Q: What does PET-OMat-S+D3(BJ) (machine-learned potential) give for a 2D sheet of monoclinic Bi₂InSbTe₃Se₃ (space group Cm) (1 layer)?
A: The formation energy from the elements is -0.21 eV/atom.

Q: What does LDA give for triclinic ordered HfSnSe₀.₅S₃.₅ (space group P1) (remark: doubtful: it includes the strain energy of another functional's geometry)?
A: The formation energy from the elements is -0.98 eV/atom.

Q: What does PET-MAD-S 1.6 (machine-learned potential) give for Ga2NAs (space group R3m)?
A: The formation energy from the elements is -0.17 eV/atom.

Q: What does PET-OMat-S (machine-learned potential) give for NiPt3As8 (space group R-3)?
A: The formation energy from the elements is -0.43 eV/atom.

Task: estimate the PBE result for IrCuAl4 (space group I422) (remark: doubtful: it includes the strain energy of another functional's geometry).
Answer: formation energy from the elements -0.42 eV/atom

Task: estimate the RPBE result for orthorhombic Rb₂Pt₃S₄ (space group Fmmm).
Answer: formation energy from the elements -0.70 eV/atom

Task: estimate the LDA result for IrPt4 (space group I4/m) (remark: doubtful: it includes the strain energy of another functional's geometry).
Answer: formation energy from the elements 0.10 eV/atom

Task: estimate the PBE+D3 result for rhombohedral ordered Cd₀.₅Hg₀.₅Se₀.₅Te₀.₅ (space group R3m) (remark: doubtful: it includes the strain energy of another functional's geometry).
Answer: formation energy from the elements -0.31 eV/atom

Q: What does r2SCAN give for orthorhombic W₂MoCrC₄ (space group Pmm2)?
A: The formation energy from the elements is -0.09 eV/atom.

Task: estimate the PBEsol result for monoclinic ordered Si₀.₂₅Ge₀.₇₅O₂ (space group C2) (remark: doubtful: it includes the strain energy of another functional's geometry).
Answer: formation energy from the elements -1.83 eV/atom

Task: estimate the optB88-vdW result for monoclinic VPtSe₂Te₂ (space group Cm) (remark: doubtful: it includes the strain energy of another functional's geometry).
Answer: formation energy from the elements -0.40 eV/atom

Task: estimate the LAK result for monoclinic AlIn₂P₂As (space group Cm) (remark: doubtful: it includes the strain energy of another functional's geometry).
Answer: formation energy from the elements -0.50 eV/atom

Q: What does PBEsol give for wolframite-type ScTaO₄?
A: The formation energy from the elements is -3.29 eV/atom.

Q: What does r²SCAN+D4 give for orthorhombic K₂Au₃ (space group Immm) (remark: doubtful: it includes the strain energy of another functional's geometry)?
A: The formation energy from the elements is -0.33 eV/atom.

Q: What does PBE give for rhombohedral AlBN₂ (space group R3m)?
A: The formation energy from the elements is -0.96 eV/atom.

Task: estimate the SevenNet-l3i5 (machine-learned potential) result for monoclinic La₂ScAlO₆ (space group Cm).
Answer: formation energy from the elements -3.31 eV/atom